First-principles data

formula  symmetry  system  theory  density of states within about 0.2 eV of the Fermi level [states/eV per atom]
NbRu3(100) surface  I4/mmm, no. 139  5.8 Å film  r2SCAN  1.295